Within rev-vdW-DF2, a pseudomorphically strained Nb thin film on an adsorbate-free TaC(100) substrate (remark: the same calculation in r2SCAN+rVV10 missed its lab check on wetting) is found to have an energy per atom to add monolayer 1 from the unstrained bulk metal (negative if it wets) of 0.49 eV and a change in surface energy from the first monolayer, against the bulk metal of 0.79 J/m². Within B2GP-PLYP-D3(BJ)//ωB97X-D3(BJ), Br⁻ production by DEA to gas-phase C<sub>2</sub>H<sub>5</sub>Br with C<sub>2</sub>H<sub>5</sub> as the neutral fragment (parent molecule: bromoethane) (remark: not checked against measurements) is found to have a thermochemical threshold energy at 0 K of -0.36 eV. Within HSE06-D3(BJ)//r2SCAN+rVV10, β-PbF2(111) (1.35 nm² cell) is found to have a highest occupied level of the slab (relative to vacuum) of -7.22 eV and a lowest unoccupied level of the slab (relative to vacuum) of -1.59 eV. polar orthorhombic (Pca21) ZrO2 with Ce on 3.12% of the cation sites (stress-free, one quasi-random Zr31CeO64 cell, uniform polarization reversal with oxygen crossing the cation planes, through Pbcm) was studied in r2SCAN+rVV10 (remark: this method missed its lab check; real films switch at far lower fields), where its intrinsic coercive field from the path's steepest slope (forward) equals 13.4 MV/cm and its intrinsic coercive field from the path's steepest slope (backward) equals 13.4 MV/cm. Within r2SCAN on HSE06 geometries, a Cr<sub>Si</sub> center in quartz (silicon(IV) oxide) (P3<sub>2</sub>21) (charge -2, spin 2, about C2 symmetry, nucleus: O with 2 Si at 1.60 to 1.63 Å, 3.47 Å from the atom with the most spin, mean of 2 alike) (remark: in a test radical the isotropic part was over 25% off the all-electron value) is found to have an isotropic ¹⁷O hyperfine coupling a of -0.30 MHz and an axial ¹⁷O hyperfine coupling b (A∥ = a + 2b) of -0.26 MHz. Within PBEsol, O diffusion along the Σ13 (510)[001] symmetric tilt grain boundary in bcc Mo (remark: the same calculation in r2SCAN missed its lab check) is found to have a segregation energy from its most stable site in bulk Mo (negative if bound) of -2.60 eV. Au on Si's site in 4H-SiC (P63mc) (in its lowest form at each charge) was studied in r2SCAN (remark: not checked against measurements), where its lowest principal value of the elastic dipole (positive if it expands the crystal) (charge -1, Fermi level at the valence band top) equals 8.9 eV, its middle principal value of the elastic dipole (positive if it expands the crystal) (charge -1, Fermi level at the valence band top) equals 8.9 eV and its highest principal value of the elastic dipole (positive if it expands the crystal) (charge -1, Fermi level at the valence band top) equals 22.5 eV. aniline adsorbed on fluorinated rutile TiO2(110), with 5.2 terminal F and 5.2 bridging F per nm² (not dissociated, surface concentration 0.87E14 cm-2) was studied in HSE06-D3//r2SCAN+rVV10 (remark: not checked against measurements; the program warned about an electronic state; the gap nearly closes, so it's sensitive to the cell and method; depends on the slab's thickness; the surface is metastable, as it has a lower form), where its adsorption energy (negative if bound) equals -0.93 eV. HfCl<sub>4</sub> adsorbate on OH/NH-terminated β-Si<sub>3</sub>N<sub>4</sub>(0001) (6.0 OH nm⁻², 6.0 NH nm⁻²) (not dissociated, surface concentration 0.67E14 cm-2) was studied in HSE06-D3//r2SCAN+rVV10 (remark: not checked against measurements; the surface is metastable, as it has a lower form; a bond of the surface opens), where its adsorption energy (negative if bound) equals -1.60 eV. the surface reaction P2_ads → 2 P_ads at the Al/Co-terminated (110) surface of CoAl was studied in RPBE//rev-vdW-DF2 (remark: not checked against measurements), where its reaction energy (each species adsorbed separately) equals -0.72 eV. Within scalar-relativistic ωB97M-V, the isolated neutral Ne–K diatomic system (lowest state found, E(AB) − E(A) − E(B)) (remark: not checked against measurements) is found to have an interaction energy (1.5 Å apart) of 8.375 eV, an interaction energy (1.6 Å apart) of 5.635 eV, an interaction energy (1.8 Å apart) of 2.505 eV, an interaction energy (2 Å apart) of 1.107 eV, an interaction energy (2.2 Å apart) of 0.501 eV and an interaction energy (2.4 Å apart) of 0.243 eV. Within optB88-vdW//rev-vdW-DF2, CH3OH adsorbed on Ru(0001) precovered with 1.3 (EtCp) per nm² (1.59 nm² cell) (remark: the same calculation in rev-vdW-DF2 missed its lab check on clean surfaces; the clean surface's cell may differ in width) is found to have a change in adsorption energy from the clean surface (positive if weaker) of 0.09 eV. Within RPBE on r2SCAN+rVV10 geometries, single Zn atom on free-standing ML 1T-HfS<sub>2</sub> with a top-bottom S vacancy pair at the shortest possible separation (remark: not checked against measurements) is found to have a barrier to pass through the sheet from where it lands of 1.10 eV. Within HSE06 + Boltzmann transport with a constant relaxation time, CaIr3Si7 (R-3c) (r2SCAN structure) (remark: the same calculation in r2SCAN missed its lab check on Hall coefficients for a constant mean free path) is found to have an ordinary weak-field Hall coefficient at 295 K (negative if electron-like) (field along a) of 5.37 ×10⁻¹⁰ m³/C, an ordinary weak-field Hall coefficient at 295 K (negative if electron-like) (field along c) of 8.24 ×10⁻¹⁰ m³/C and an ordinary weak-field Hall coefficient at 295 K (negative if electron-like) (averaged over directions) of 6.33 ×10⁻¹⁰ m³/C. Interstitial H in Ta2AlC (P63/mmc) (under 1 bar of H2, if no compound forms) was studied in r2SCAN+rVV10 on rescaled r2SCAN geometries (remark: not checked against measurements), where its log10 of the solubility in H atoms per host atom (100 °C) equals -7.8, its log10 of the solubility in H atoms per host atom (400 °C) equals -5.9 and its log10 of the solubility in H atoms per host atom (800 °C) equals -5.0. A C atom (bonded to 3 H and Al; one of 2 alike) of intact adsorbed AlMe3 on bare Cu(111) (coverage 1.14 per nm²) was studied in r2SCAN on r2SCAN+rVV10 geometries, where its Bader charge of C (ground state) equals -0.70 e, its Bader charge of C (with the core hole, counting its charge) equals -1.37 e and its adsorbate's gain of Bader electrons with the core hole (which overstates the charge transfer) equals 0.45. Within r2SCAN+rVV10, ZrO<sub>2</sub>:(Y,F) in the polar Pca2₁ phase, 12.5% cation-site Y and 6.25% anion-site F (fully relaxed, single Zr<sub>28</sub>Y<sub>4</sub>O<sub>60</sub>F<sub>4</sub> SQS) is found to have an effective coordination number of Y of 6.9, a mean bond length of Y of 2.270 Å, an effective coordination number of Zr of 6.7, a mean bond length of Zr of 2.146 Å, an effective coordination number of O of 3.4 and a mean bond length of O of 2.152 Å. Within HSE06 on r2SCAN geometries, an O atom (bonded to 3 In; 2.93 Å from the defect) at an O vacancy holding two H (charge +2; as one H on metal and a hydroxyl; the missing O was bonded to 1 In, 1 Ga and 2 Zn; nearest metals Ga at 1.8 Å, In at 2.1 Å, Zn at 2.4 Å, Zn at 2.5 Å and In at 3.5 Å) in a-InGaZnO<sub>4</sub> cooled at a rate of 270 × 10¹² K/s (remark: such values missed their lab check; a learned potential made the glass) is found to have a quadrupole coupling C_Q of ¹⁷O of 5.03 MHz. Pca2₁ ZrO<sub>2</sub> with 3.12% Ti on the cation sites (cell relaxed to zero stress, single Zr<sub>31</sub>TiO<sub>64</sub> SQS, all units switched together through Pbcm, oxygen penetrating the cation planes) was studied in LDA (remark: not checked against measurements), where its switching barrier equals 124.0 meV per formula unit, its energy of the reversed state relative to the start, with the dopants left in place equals 0.1 meV per formula unit and its spontaneous polarization (half the charge switched along c) equals 66.3 μC/cm². Within HSE06, a vacant N site near the interface of SiO<sub>2</sub> on Si<sub>3</sub>N<sub>4</sub> (z = 0.3 Å into a-Si<sub>3</sub>N<sub>4</sub> (z = 0 at interface 2), bonding neighbors: 3 Si) (remark: one site in one model; this method missed its lab check) is found to have an effective correlation energy U (charge 0) of -1.26 eV. Within RPBE on r2SCAN geometries, the I2 stacking fault on (0001) in Re (P63/mmc) (under 2% compressive biaxial strain in the plane) (remark: not checked against measurements) is found to have a fault energy of 205 mJ/m². Within ωB97X-D3(BJ), the gas-phase ligand-exchange reaction GaF3 + AlCl3 → GaClF2 + AlCl2F is found to have a reaction entropy at 298 K and 1 bar of 17.6 J/(mol K) and a zero-point contribution to the reaction enthalpy of 0.4 kJ/mol. the isolated neutral B–Kr diatomic system (most stable electronic state found) was studied in scalar-relativistic r2SCAN, where its highest occupied orbital energy (0.4 Å apart) equals -3.13 eV, its highest occupied orbital energy (0.45 Å apart) equals -3.11 eV, its highest occupied orbital energy (0.5 Å apart) equals -3.09 eV, its highest occupied orbital energy (0.6 Å apart) equals -3.39 eV, its highest occupied orbital energy (0.7 Å apart) equals -3.25 eV and its highest occupied orbital energy (0.8 Å apart) equals -3.58 eV. Within RPBE on rescaled r2SCAN geometries, an unsupported nanowire of diameter 0.82 nm with its axis along [100], made of ruthenium monoaluminide (Pm-3m) (12 atoms per unit cell, composition Al<sub>6</sub>Ru<sub>6</sub>) (remark: this method missed its lab check on elements' work functions) is found to have a work function of 4.21 eV. Within r2SCAN+rVV10//rev-vdW-DF2, the reaction CH3Cl* → CH3* + Cl* on Co(0001) (remark: the same calculation in rev-vdW-DF2 missed its lab check) is found to have an activation barrier from the adsorbed reactant of 0.31 eV and an energy of the transition state relative to the gas-phase reactant of -0.25 eV. Ru_W+V_S defect complex in free-standing 2H-WS<sub>2</sub> single layer was studied in rev-vdW-DF2 (remark: a lower bound, as the guest's own compounds aren't counted; not checked against measurements), where its formation energy when neutral (W-rich, with Ru from hcp Ru) equals 2.96 eV and its formation energy when neutral (S-rich, with Ru from hcp Ru) equals 1.72 eV. A La<sub>Li</sub> center in LiNbO3-type lithium metatantalate was studied in r2SCAN (remark: this charge state isn't settled), where its distance from the La atom to its nearest neighbour, O (charge +1) equals 2.24 Å and its displacement of the La atom from the lattice site (charge +1) equals 0.47 Å. The reaction MoCp2H2 → MoH(C5H5)2* + H* (MoCp2H2 = bis(cyclopentadienyl)dihydridomolybdenum) at a full inhibitor layer of aniline (bound by aniline → C6H6N* + ½ H2; 2.0 per nm²) on bare W(110) (1.48 nm² cell, gas at 10 Pa) was studied in transition-state theory on r2SCAN+rVV10 (remark: not checked against measurements; a spectator ligand has slipped on or left its metal; assumes that the H is carried off; from a constrained structure, not a true saddle; with estimated vibrations), where its log10 of the net rate per site in s⁻¹, ignoring competing reactions (150 °C) equals -2.0, its log10 of the net rate per site in s⁻¹, ignoring competing reactions (250 °C) equals 0.8 and its log10 of the net rate per site in s⁻¹, ignoring competing reactions (350 °C) equals 1.1. wurtzite GaN with 16.7% Zn and 16.7% Zr on the cation sublattice (cell and ions relaxed to zero stress, one Ga<sub>32</sub>Zn<sub>8</sub>Zr<sub>8</sub>N<sub>48</sub> SQS cell, single ferroelectric domain) was studied in HSE06 (remark: the same calculation in r2SCAN+rVV10 missed its lab check), where its piezoelectric constant d33 equals 9.4 pm/V, its piezoelectric constant d31 equals -3.6 pm/V, its piezoelectric constant d15 equals -3.2 pm/V and its piezoelectric constant d33,f of a clamped film (along c) equals 6.38 pm/V. gaseous Ni(NH2)⁻ (anion of: amidonickel) was studied in ωB97M-V//ωB97X-D3(BJ) (remark: a ground state's spin is unsure), where its ground-state spin multiplicity equals 3. Within rev-vdW-DF2 with HSE06 band edges, a Te<sub>As</sub> center in aluminium arsenide (atoms exchanged with reservoirs of the pure elements) (remark: not checked against measurements) is found to have a formation energy with Fermi level in mid gap of 0.52 eV and a most stable charge with Fermi level in mid gap of 1 e. the gas-phase proton-transfer reaction SiBr<sub>4</sub> + N<sub>2</sub>H<sub>4</sub> → SiBr<sub>3</sub>NHNH<sub>2</sub> + HBr was studied in transition-state theory with Eckart tunneling on CCSD(T)//ωB97X-D3(BJ) (remark: the same calculation in ωB97M-V missed its lab check on rates; its basis overbinds saddles with such heavy atoms, so the barrier is probably too low), where its log10 of the rate constant in cm³ molecule⁻¹ s⁻¹ (100 °C, high-pressure limit) equals -20.1, its log10 of the rate constant in cm³ molecule⁻¹ s⁻¹ (200 °C, high-pressure limit) equals -18.9, its log10 of the rate constant in cm³ molecule⁻¹ s⁻¹ (300 °C, high-pressure limit) equals -18.1 and its log10 of the rate constant in cm³ molecule⁻¹ s⁻¹ (400 °C, high-pressure limit) equals -17.5.